First-principles data

r2SCAN+rVV10 predicts that the In3CuAs2Se2(001) surface (#115) (terminated by a half layer of Cu over Se) has a scalar surface stress ½ Tr f (positive if tensile) of 0.1 N/m.

DFT-r2SCAN gives the marcasite-type FeP2(101) surface (#58) (terminated by P over Fe) a scalar surface stress ½ Tr f (positive if tensile) of 0.5 N/m.

DFT-r2SCAN predicts that the Zn2OS(001) surface (#122) (terminated by a half layer of Zn over OS) has a scalar surface stress ½ Tr f (positive if tensile) of -0.3 N/m.

DFT-r2SCAN gives the CaCO3(0001) surface (#150) (terminated by a half layer of Ca over CO3) a scalar surface stress ½ Tr f (positive if tensile) of 0.6 N/m.